Calculated properties

When cubic PbAlNb$_6$ (Pm-3) is calculated with r²SCAN+SOC, the density of states within about 0.2 eV of the Fermi level is 1.339 states/eV per atom.
When cubic Re$_3$Ge (Pm-3n) is calculated with hybrid DFT (HSE06), the density of states within about 0.2 eV of the Fermi level is 0.827 states/eV per atom.